Relaxed structures from a DFT study of these cases:
- an O vacancy with added 2 H near the interface of amorphous HfO2 on amorphous InGa3Zn2O8
- an O vacancy near the interface of amorphous HfO2 on amorphous InGa3Zn2O8

They can include metastable forms and reference structures, such as a clean host or a free molecule. Learned potentials proposed many of the starting structures, and made any amorphous part.

A periodic cell (Ga30H2Hf40In10O159Zn20), relaxed in r2SCAN:
261
Lattice="11 0 0 0 11 0 0 0 25.96" pbc="T T T"
Ga 0.868 4.824 0.22
O 0.633 1.305 0.33
Ga 1.829 9.326 0.539
O 4.278 10.979 0.634
O 4.51 5.726 0.704
O 0.65 7.935 0.729
O 10.27 5.8 0.932
O 3.477 8.454 0.894
Zn 4.773 1.877 0.999
In 9.712 2.442 1.073
O 7.69 9.955 1.329
Zn 7.282 0.854 1.733
O 1.841 5.488 1.693
O 7.185 5.877 1.699
Zn 7.1 7.973 1.803
In 9.78 9.839 1.838
O 1.013 10.334 1.888
Ga 1.39 1.287 2.097
O 3.148 2.016 2.147
O 6.234 2.607 2.121
Zn 5.757 4.56 2.144
Ga 4.507 9.768 2.083
O 0.576 3.035 2.33
Ga 0.506 6.767 2.263
O 9.099 7.786 2.282
O 9.329 0.874 2.454
O 8.871 3.715 2.529
Ga 8.9 5.591 2.523
In 3.461 6.765 2.479
Zn 2.661 3.825 2.696
O 5.236 8.071 2.835
O 5.754 0.051 2.968
O 1.69 7.869 3.138
O 4.254 4.902 3.364
O 3.324 10.157 3.441
O 10.591 5.783 3.547
Zn 7.584 2.812 3.644
Zn 4.033 0.995 3.691
Ga 1.484 9.675 3.716
Ga 0.185 4.057 3.862
O 1.177 0.761 4.011
O 10.319 9.657 3.977
O 8.165 6.075 4.252
In 10.092 0.813 4.502
O 1.916 4.243 4.542
In 9.087 7.954 4.469
Ga 6.752 10.659 4.45
O 7.126 8.891 4.634
Ga 5.472 7.903 4.69
O 8.012 1.009 4.905
O 3.437 6.887 4.852
O 10.228 2.978 5.002
O 6.575 3.587 5.04
Ga 3.473 5.044 5.162
O 3.697 1.956 5.252
Ga 7.201 5.205 5.51
O 1.624 9.354 5.583
O 5.875 6.444 5.69
O 5.902 0.212 5.986
In 1.911 1.238 6.005
Zn 5.073 2.899 6.139
Ga 2.75 8.039 6.091
O 4.572 8.692 6.316
O 9.729 7.934 6.447
O 10.83 0.372 6.545
Zn 10.997 9.368 6.653
Ga 7.478 1.102 6.757
Ga 10.465 3.407 6.773
O 4.095 4.529 6.842
Ga 4.741 10.373 7.105
O 10.515 5.172 7.236
O 1.105 2.722 7.272
O 7.889 5.228 7.253
O 3.045 0.031 7.415
Zn 5.641 7.237 7.39
O 6.32 2.329 7.541
O 9.129 2.329 7.579
Ga 9.125 6.616 7.578
O 2.048 7.456 7.697
O 8.341 10.784 7.817
Zn 0.943 5.893 8.182
Ga 9.967 0.654 8.254
O 7.383 7.664 8.253
In 7.703 3.609 8.602
O 5.765 10.394 8.631
O 0.362 9.883 8.657
Ga 4.208 4.647 8.765
O 4.576 6.626 8.902
Ga 7.449 9.447 8.861
Ga 2.194 10.338 8.899
Zn 1.756 2.642 8.996
Zn 5.466 1.471 9.133
O 3.786 2.838 9.122
O 10.201 6.906 9.179
Ga 2.858 7.399 9.422
O 2.368 5.476 9.555
O 3.464 9.178 9.608
O 6.046 4.578 9.725
O 1.942 0.763 10.005
O 7.192 1.992 9.998
Ga 10.7 8.687 9.952
In 6.4 6.675 10.124
O 8.947 9.357 10.14
O 9.918 1.103 10.153
O 8.858 4.15 10.443
O 6.44 8.844 10.544
Ga 9.582 5.869 10.637
O 1.318 7.876 10.573
Ga 4.868 9.881 10.702
O 4.894 0.706 10.835
O 1.194 3.148 10.78
Ga 8.25 0.903 11.015
In 3.33 2.007 11.136
Zn 0.5 0.443 11.21
O 8.197 6.856 11.218
Ga 1.881 4.861 11.334
Zn 7.114 3.465 11.358
O 3.581 4.051 11.624
O 0.012 5.311 11.646
Ga 8 8.775 11.709
In 10.242 3.078 11.838
O 5.256 6.615 11.918
O 0.063 9.642 11.892
Ga 4.949 4.939 12.341
O 7.777 10.649 12.266
O 4.489 9.336 12.434
O 8.101 2.134 12.512
Ga 1.109 8.087 12.454
H 6.131 3.902 12.68
O 2.107 6.391 12.762
O 2.896 1.069 12.941
O 0.022 1.377 12.926
Zn 5.739 8.058 13.18
O 1.492 3.825 13.421
O 10.612 7.411 13.404
O 7.631 8.248 13.431
Zn 10.256 10.406 13.46
Zn 3.408 10.304 13.58
O 9.735 4.113 13.657
Hf 0.227 5.492 13.789
H 3.16 4.552 13.93
O 2.099 8.682 14.042
Hf 7.383 0.808 14.067
Hf 1.652 2.018 14.126
O 4.023 5.024 14.125
Hf 3.112 7.024 14.621
Zn 9.015 7.541 14.556
O 8.816 10.672 14.785
O 5.662 1.857 14.865
O 4.984 7.677 14.947
O 6.86 4.625 14.979
O 0.293 10.57 15.093
O 6.092 10.408 15.212
O 8.497 2.112 15.302
O 1.636 5.772 15.291
Hf 5.125 3.681 15.372
Hf 8.701 4.143 15.449
O 3.022 10.824 15.43
O 3.121 2.879 15.532
O 9.973 5.846 15.496
O 0.642 1.929 15.875
Hf 9.933 0.838 16.106
O 8.011 7.751 16.22
Hf 1.492 9.444 16.179
Hf 4.717 0.471 16.313
Hf 6.212 8.664 16.367
O 2.721 7.747 16.539
O 10.917 8.043 16.733
O 10.965 4.026 16.99
Hf 0.537 6.081 16.982
Hf 1.838 2.968 17.228
O 5.35 4.027 17.251
O 8.311 4.415 17.433
O 4.759 9.731 17.473
O 5.475 7.18 17.638
O 10.021 10.395 17.558
O 6.02 1.169 17.708
Hf 9.114 8.505 17.823
O 3.497 1.788 17.901
O 9.491 1.852 17.878
O 2.105 10.108 17.908
O 2.131 4.875 17.958
O 7.366 9.613 17.96
Hf 6.793 5.642 18.083
Hf 3.619 8.082 18.421
O 1.022 1.742 18.661
Hf 9.975 3.677 18.777
O 10.673 5.797 18.829
O 8.152 6.903 18.806
Hf 5.254 2.758 18.918
O 1.659 7.57 19.03
Hf 10.165 0.498 19.266
Hf 6.57 0.003 19.353
Hf 2.686 0.472 19.371
O 6.048 4.715 19.607
O 10.107 8.407 19.593
O 3.807 6.414 19.657
O 6.968 2.097 19.859
Hf 1.765 5.662 19.884
O 4.68 0.919 20.016
O 3.444 9.437 20.018
O 8.703 4.544 20.06
O 0.657 3.946 20.216
O 0.811 10.747 20.212
O 8.466 10.811 20.158
O 9.827 2.149 20.47
O 4.132 3.409 20.471
Hf 9.454 6.451 20.457
Hf 0.895 8.752 20.574
O 6.224 9.767 20.983
O 2.357 1.619 21.142
Hf 4.689 5.297 21.253
O 0.387 6.755 21.271
Hf 7.656 3.295 21.351
O 8.122 7.664 21.384
Hf 0.559 2.376 21.504
O 2.612 5.546 21.726
Hf 4.408 9.035 21.863
Hf 8.18 9.61 21.873
O 5.317 7.168 21.994
O 10.321 9.461 21.97
Hf 4.195 2.007 22.068
O 6.604 4.874 22.065
O 2.322 8.4 22.089
O 9.104 5.537 22.355
O 6.222 2.147 22.495
O 4.212 10.948 22.508
O 4.217 3.977 22.936
O 8.688 2.799 23.003
Hf 7.247 6.641 22.952
O 0.469 3.516 23.102
Hf 1.642 6.732 23.091
O 0.432 0.954 23.196
O 7.267 8.678 23.525
O 8.728 10.747 23.519
Hf 10.732 10.158 23.791
Hf 9.624 4.404 23.938
O 0.332 8.175 23.943
O 3.168 1.692 24.016
O 4.301 8.904 23.999
Hf 7.092 2.174 24.42
O 3.137 6.363 24.371
O 0.326 5.771 24.508
O 5.828 5.964 24.472
O 6.065 0.278 24.645
Hf 1.26 2.188 24.641
O 8.564 6.408 24.647
Hf 3.918 10.833 24.555
Hf 4.146 4.484 24.847
O 1.899 10.245 24.909
O 8.04 3.862 25.156
Hf 7.519 9.975 25.175
O 5.413 2.976 25.386
Hf 10.211 7.347 25.404
Hf 4.665 7.453 25.373
O 10.686 3.472 25.51
O 2.33 3.818 25.47
O 9.64 9.388 25.527
Zn 7.205 5.452 25.821
O 8.195 1.203 25.859
O 6.328 8.372 25.952

A periodic cell (Ga30H2Hf40In10O159Zn20, charge +2), relaxed in r2SCAN:
261
Lattice="11 0 0 0 11 0 0 0 25.96" pbc="T T T"
O 6.295 8.405 0.019
Ga 0.865 4.851 0.214
O 0.604 1.319 0.35
Ga 1.812 9.35 0.549
O 4.502 5.744 0.75
O 4.275 10.99 0.665
O 0.58 8.01 0.801
O 3.452 8.464 0.923
Zn 4.754 1.894 0.981
O 10.266 5.832 0.96
In 9.702 2.448 1.067
O 7.686 9.962 1.354
Zn 7.262 0.856 1.734
O 1.823 5.503 1.711
O 7.175 5.878 1.716
Zn 7.083 7.974 1.792
In 9.777 9.835 1.833
O 1.019 10.36 1.928
Ga 1.381 1.299 2.097
O 6.198 2.625 2.148
Zn 5.699 4.587 2.09
Ga 4.494 9.772 2.095
O 3.138 2.027 2.166
Ga 0.496 6.781 2.284
O 9.059 7.793 2.327
O 0.575 3.034 2.364
O 9.326 0.879 2.466
Ga 8.895 5.612 2.522
In 3.452 6.771 2.468
O 8.894 3.728 2.552
Zn 2.625 3.838 2.7
O 5.219 8.077 2.866
O 5.758 0.059 2.997
O 1.69 7.865 3.182
O 4.227 4.898 3.392
O 3.334 10.169 3.48
Zn 7.543 2.88 3.608
O 10.58 5.798 3.575
Zn 4.044 1.019 3.675
Ga 1.497 9.678 3.725
Ga 0.153 4.066 3.867
O 1.16 0.768 4.047
O 10.295 9.661 4.006
O 8.158 6.071 4.279
In 10.072 0.819 4.484
In 9.053 7.96 4.476
Ga 6.733 10.648 4.478
O 1.883 4.229 4.585
Ga 5.444 7.883 4.708
O 7.092 8.884 4.704
O 8.008 0.978 4.932
O 3.447 6.893 4.883
O 10.221 2.973 5.024
O 6.618 3.571 5.097
Ga 3.44 5.045 5.166
O 3.709 1.953 5.264
Ga 7.205 5.212 5.538
O 1.618 9.366 5.601
O 5.861 6.432 5.719
O 5.89 0.217 6.019
In 1.899 1.275 5.972
Zn 5.072 2.923 6.128
Ga 2.73 8.039 6.096
O 9.723 7.916 6.448
O 4.548 8.703 6.353
O 10.787 0.356 6.552
Zn 10.971 9.359 6.616
Ga 7.466 1.134 6.746
Ga 10.432 3.401 6.786
O 4.052 4.514 6.855
Ga 4.7 10.396 7.107
O 1.058 2.673 7.29
O 10.493 5.141 7.312
O 7.902 5.232 7.278
O 3.005 0.067 7.396
Zn 5.622 7.246 7.401
O 6.323 2.355 7.542
O 9.089 2.321 7.583
Ga 9.108 6.633 7.604
O 2.003 7.439 7.683
O 8.277 10.796 7.83
Ga 9.93 0.627 8.223
Zn 0.919 5.885 8.22
O 7.374 7.689 8.221
In 7.688 3.619 8.641
O 0.323 9.873 8.657
O 5.678 10.466 8.686
Ga 4.205 4.668 8.765
O 4.538 6.672 8.899
Ga 7.419 9.455 8.856
Ga 2.132 10.354 8.851
Zn 1.76 2.659 8.98
Zn 5.439 1.56 9.105
O 3.8 2.823 9.162
O 10.171 6.939 9.201
Ga 2.817 7.384 9.4
O 2.368 5.452 9.547
O 3.403 9.184 9.519
O 6.005 4.619 9.571
O 1.982 0.76 9.994
Ga 10.681 8.709 10.004
O 9.926 1.06 10.073
O 7.111 2.042 10.093
In 6.375 6.639 10.123
O 8.909 9.406 10.16
O 8.837 4.176 10.427
O 6.41 8.818 10.457
O 1.32 7.851 10.562
Ga 4.817 9.776 10.586
Ga 9.562 5.882 10.667
O 1.225 3.161 10.757
O 4.859 0.697 10.882
Ga 8.301 0.942 10.989
Zn 0.512 0.45 11.174
In 3.225 2.117 11.177
O 8.164 6.883 11.187
Ga 1.885 4.892 11.388
H 5.601 0.756 11.505
Zn 7.264 3.513 11.497
O 3.604 4.113 11.649
O 10.994 5.306 11.635
Ga 7.922 8.832 11.683
O 0.067 9.618 11.828
O 5.245 6.658 11.886
In 10.346 3.104 12.018
O 7.46 10.77 12.149
O 4.487 9.381 12.341
O 8.338 2.133 12.477
Ga 4.888 5.035 12.499
Ga 1.136 8.06 12.459
H 6.174 3.988 12.618
O 2.102 6.349 12.757
O 2.96 1.082 12.919
O 0.101 1.294 12.893
Zn 5.703 8.092 13.179
O 1.28 3.742 13.34
O 10.594 7.423 13.366
O 7.614 8.325 13.39
Zn 10.367 10.406 13.457
Zn 3.406 10.261 13.576
O 9.64 4.219 13.681
Hf 0.201 5.516 13.828
O 2.136 8.636 14.006
Hf 7.392 0.832 14.083
Hf 1.749 2.033 14.172
O 4.303 5.225 14.246
Zn 9 7.582 14.538
Hf 3.153 6.921 14.644
O 8.861 10.686 14.677
O 5.67 1.928 14.806
O 4.926 7.887 14.934
O 6.949 4.65 15.147
O 0.317 10.541 15.115
O 6.153 10.496 15.226
O 8.521 2.111 15.298
O 1.618 5.723 15.295
Hf 5.144 3.779 15.374
O 3.032 10.858 15.388
O 3.117 2.898 15.516
O 9.982 5.9 15.534
Hf 8.78 4.142 15.574
O 0.637 1.941 15.845
Hf 9.949 0.826 16.093
O 8.012 7.83 16.181
Hf 1.535 9.413 16.169
Hf 4.72 0.549 16.293
Hf 6.198 8.726 16.376
O 2.709 7.681 16.551
O 10.941 8.07 16.75
O 10.945 4.044 16.986
Hf 0.568 6.118 17.013
Hf 1.828 2.99 17.227
O 5.293 4.084 17.283
O 8.319 4.403 17.542
O 4.743 9.79 17.453
O 9.977 10.4 17.548
O 5.469 7.217 17.617
O 6.026 1.209 17.697
Hf 9.101 8.509 17.821
O 3.499 1.798 17.873
O 9.52 1.866 17.861
O 2.113 10.093 17.893
O 2.128 4.876 17.976
O 7.353 9.623 17.982
Hf 6.765 5.647 18.069
Hf 3.624 8.091 18.423
O 1.036 1.752 18.644
Hf 9.984 3.688 18.81
O 10.683 5.798 18.849
O 8.149 6.898 18.792
Hf 5.246 2.782 18.915
O 1.663 7.57 19.036
Hf 6.56 0.024 19.349
Hf 10.156 0.502 19.254
Hf 2.685 0.481 19.353
O 6.088 4.721 19.631
O 10.104 8.417 19.595
O 3.824 6.425 19.656
O 6.957 2.111 19.862
Hf 1.771 5.666 19.903
O 4.667 0.941 20.01
O 3.447 9.448 20.017
O 8.758 4.551 20.149
O 0.682 3.948 20.241
O 0.808 10.752 20.191
O 8.457 10.829 20.16
O 9.847 2.144 20.46
O 4.13 3.436 20.474
Hf 9.448 6.481 20.47
Hf 0.891 8.764 20.568
O 6.212 9.798 20.99
O 2.353 1.616 21.139
Hf 7.618 3.32 21.346
Hf 4.695 5.325 21.258
O 0.387 6.771 21.285
O 8.095 7.694 21.381
Hf 0.559 2.377 21.511
O 2.626 5.584 21.743
Hf 4.402 9.059 21.861
Hf 8.163 9.638 21.871
O 5.306 7.194 22.014
O 10.307 9.478 21.978
Hf 4.182 2.022 22.061
O 6.599 4.904 22.095
O 2.314 8.431 22.097
O 9.108 5.625 22.414
O 6.204 2.164 22.516
O 4.209 10.968 22.524
O 4.204 3.99 22.941
O 8.677 2.83 22.99
Hf 7.244 6.677 22.968
O 0.462 3.522 23.122
Hf 1.639 6.768 23.092
O 0.432 0.967 23.213
O 7.245 8.711 23.538
O 8.71 10.775 23.533
Hf 10.711 10.182 23.791
Hf 9.628 4.412 23.927
O 3.162 1.717 24.033
O 0.341 8.209 23.972
O 4.284 8.924 24.016
Hf 7.087 2.199 24.421
O 3.115 6.373 24.406
O 0.323 5.798 24.526
O 5.804 5.982 24.5
Hf 3.918 10.857 24.562
O 6.058 0.309 24.678
Hf 1.253 2.203 24.654
O 8.533 6.474 24.699
Hf 4.132 4.499 24.835
O 1.902 10.282 24.942
O 8.043 3.885 25.156
Hf 7.506 9.988 25.182
O 5.412 3.008 25.412
Hf 10.204 7.365 25.407
Hf 4.645 7.474 25.372
O 10.681 3.501 25.531
O 2.327 3.829 25.498
O 9.623 9.413 25.545
Zn 7.203 5.468 25.825
O 8.181 1.238 25.894

A periodic cell (Ga30H2Hf40In10O159Zn20), relaxed in r2SCAN:
261
Lattice="11 0 0 0 11 0 0 0 25.96" pbc="T T T"
O 6.297 8.398 0.013
Ga 0.869 4.839 0.202
O 0.628 1.319 0.361
Ga 1.821 9.342 0.555
O 4.515 5.74 0.736
O 4.284 10.979 0.658
O 0.555 8.03 0.814
O 10.28 5.823 0.947
O 3.458 8.453 0.915
Zn 4.774 1.878 0.994
In 9.727 2.437 1.083
O 7.706 9.956 1.335
Zn 7.287 0.849 1.725
O 1.838 5.501 1.684
O 7.181 5.862 1.716
Zn 7.089 7.968 1.79
In 9.796 9.811 1.828
O 1.042 10.358 1.928
Ga 1.4 1.29 2.117
O 6.232 2.607 2.139
Zn 5.73 4.56 2.102
Ga 4.51 9.767 2.094
O 3.157 2.017 2.168
Ga 0.513 6.766 2.275
O 9.047 7.772 2.328
O 0.584 3.029 2.367
O 9.348 0.86 2.461
O 8.891 3.718 2.545
Ga 8.896 5.602 2.538
In 3.472 6.758 2.471
Zn 2.633 3.829 2.687
O 5.239 8.07 2.853
O 5.77 0.052 2.98
O 1.711 7.855 3.156
O 4.245 4.879 3.364
O 3.348 10.161 3.472
Zn 7.571 2.848 3.636
O 10.593 5.788 3.559
Zn 4.047 1.004 3.707
Ga 1.508 9.665 3.728
Ga 0.167 4.059 3.884
O 10.316 9.642 3.973
O 1.187 0.762 4.051
O 8.175 6.045 4.292
In 10.098 0.798 4.494
In 9.065 7.947 4.482
Ga 6.753 10.658 4.466
O 1.901 4.244 4.551
Ga 5.473 7.871 4.702
O 7.113 8.892 4.676
O 8.03 0.985 4.915
O 3.474 6.872 4.851
O 10.224 2.963 5.02
O 6.601 3.56 5.083
Ga 3.469 5.025 5.148
O 3.688 1.985 5.259
Ga 7.228 5.177 5.571
O 1.633 9.318 5.582
O 5.908 6.432 5.718
O 5.881 0.267 5.964
In 1.905 1.271 6.018
Ga 2.758 8.005 6.093
Zn 5.082 2.892 6.168
O 4.572 8.687 6.292
O 9.731 7.915 6.44
O 10.839 0.332 6.523
Zn 0.027 9.315 6.663
Ga 7.5 1.132 6.761
Ga 10.4 3.409 6.797
O 4.084 4.524 6.817
Ga 4.746 10.37 7.068
O 10.571 5.175 7.193
O 1.021 2.667 7.309
O 7.973 5.144 7.277
O 3.052 0.036 7.38
Zn 5.645 7.246 7.403
O 6.336 2.329 7.574
O 9.078 2.29 7.561
Ga 9.149 6.586 7.579
O 2.038 7.415 7.675
O 8.346 10.752 7.761
Ga 9.972 0.613 8.194
O 7.414 7.616 8.207
Zn 0.936 5.865 8.25
O 5.805 10.32 8.549
O 0.4 9.852 8.621
Ga 4.213 4.681 8.742
In 7.7 3.586 8.778
Ga 7.474 9.396 8.808
O 4.543 6.668 8.87
Ga 2.211 10.378 8.893
Zn 1.711 2.729 9.019
Zn 5.447 1.475 9.066
O 3.732 2.9 9.104
O 10.249 6.921 9.144
Ga 2.835 7.392 9.417
O 5.989 4.623 9.531
O 3.447 9.168 9.535
O 2.362 5.484 9.601
O 1.891 0.815 9.941
O 9.958 1.024 10.028
Ga 10.732 8.711 9.967
O 7.137 1.957 10.102
In 6.379 6.622 10.129
O 8.961 9.321 10.077
O 9.137 4.123 10.219
O 6.448 8.82 10.471
O 4.685 0.642 10.56
Ga 9.611 5.852 10.585
O 1.333 7.883 10.584
Ga 4.869 9.841 10.62
O 1.19 3.178 10.803
Ga 8.376 0.889 10.985
In 3.306 2.042 11.118
O 8.204 6.833 11.129
Zn 0.518 0.497 11.208
Ga 1.885 4.856 11.446
O 3.604 4.046 11.71
O 10.993 5.377 11.688
Ga 7.988 8.774 11.655
Zn 6.586 2.733 11.834
O 5.173 6.663 11.842
O 0.069 9.652 11.841
In 10.221 3.179 11.949
O 7.855 10.637 12.204
O 4.519 9.409 12.368
O 8.379 2.107 12.473
H 6.359 4.233 12.544
Ga 4.912 5.017 12.466
Ga 1.124 8.105 12.474
H 5.809 1.597 12.684
O 2.107 6.383 12.778
O 2.875 1.073 12.898
O 0.039 1.366 12.901
Zn 5.691 8.078 13.145
O 1.278 3.82 13.348
O 7.595 8.205 13.346
O 10.606 7.472 13.428
Zn 10.221 10.454 13.406
Zn 3.43 10.308 13.567
O 9.608 4.247 13.734
Hf 0.171 5.544 13.837
O 2.144 8.662 14.023
Hf 7.333 0.899 14.077
Hf 1.677 2.077 14.097
O 4.337 5.249 14.228
Zn 8.984 7.604 14.524
Hf 3.147 6.925 14.616
O 8.786 10.712 14.725
O 4.92 7.892 14.925
O 5.709 2.006 15.054
O 0.258 10.509 15.078
O 6.098 10.515 15.205
O 8.501 2.155 15.3
O 1.613 5.739 15.302
Hf 5.071 3.828 15.449
O 3.036 10.849 15.404
O 3.094 2.927 15.506
O 6.915 4.821 15.576
O 9.972 5.92 15.59
Hf 8.802 4.164 15.651
O 0.64 1.911 15.823
Hf 9.921 0.814 16.067
Hf 1.528 9.428 16.116
O 7.998 7.859 16.158
Hf 4.702 0.571 16.312
Hf 6.178 8.737 16.345
O 2.702 7.683 16.547
O 10.946 8.07 16.765
O 10.935 4.025 16.964
Hf 0.576 6.13 17.014
Hf 1.822 2.967 17.194
O 5.107 4.096 17.359
O 4.75 9.784 17.482
O 9.958 10.382 17.53
O 8.381 4.318 17.649
O 5.469 7.21 17.59
O 6.027 1.189 17.735
Hf 9.085 8.485 17.8
O 3.489 1.766 17.864
O 9.528 1.838 17.86
Hf 6.764 5.583 17.921
O 2.104 10.079 17.878
O 2.116 4.844 17.974
O 7.348 9.604 17.989
Hf 3.632 8.084 18.386
O 1.031 1.741 18.642
O 8.158 6.829 18.73
Hf 10.021 3.647 18.823
Hf 5.246 2.758 18.929
O 10.709 5.76 18.863
O 1.667 7.543 19.027
Hf 10.159 0.467 19.232
Hf 2.678 0.453 19.337
Hf 6.556 10.994 19.344
O 6.144 4.684 19.574
O 3.836 6.405 19.63
O 10.097 8.389 19.583
O 6.961 2.074 19.882
Hf 1.778 5.637 19.89
O 4.654 0.927 20.02
O 3.435 9.427 20.013
O 8.835 4.506 20.215
O 0.808 10.725 20.188
O 8.459 10.801 20.152
O 0.72 3.918 20.272
Hf 9.44 6.462 20.446
O 9.866 2.098 20.456
O 4.135 3.43 20.477
Hf 0.896 8.733 20.544
O 6.206 9.781 20.995
O 2.357 1.586 21.141
Hf 4.715 5.324 21.212
Hf 7.61 3.31 21.323
O 0.386 6.75 21.28
O 8.075 7.677 21.351
Hf 0.564 2.34 21.509
O 2.649 5.586 21.73
Hf 4.397 9.048 21.852
Hf 8.166 9.618 21.854
O 5.301 7.187 22.004
O 10.305 9.447 21.972
Hf 4.182 2.008 22.057
O 6.604 4.906 22.066
O 2.307 8.421 22.092
O 9.111 5.657 22.443
O 6.2 2.155 22.525
O 4.214 10.955 22.526
O 4.212 3.983 22.933
O 8.68 2.821 22.968
Hf 7.247 6.671 22.963
O 0.461 3.494 23.121
Hf 1.645 6.753 23.076
O 0.438 0.942 23.221
O 7.244 8.701 23.524
O 8.713 10.759 23.517
Hf 10.711 10.157 23.778
Hf 9.639 4.39 23.904
O 3.166 1.703 24.031
O 0.358 8.194 23.974
O 4.284 8.911 24.01
Hf 7.092 2.196 24.415
O 3.114 6.363 24.402
O 0.324 5.782 24.511
O 5.807 5.973 24.486
Hf 3.924 10.842 24.562
O 6.069 0.298 24.678
Hf 1.259 2.186 24.656
O 8.515 6.51 24.718
Hf 4.141 4.489 24.822
O 1.911 10.271 24.943
O 8.036 3.899 25.117
Hf 7.515 9.975 25.17
O 5.417 2.996 25.411
Hf 10.21 7.348 25.399
Hf 4.647 7.46 25.369
O 10.679 3.488 25.526
O 2.33 3.818 25.483
O 9.627 9.402 25.526
Zn 7.206 5.471 25.823
O 8.201 1.244 25.881
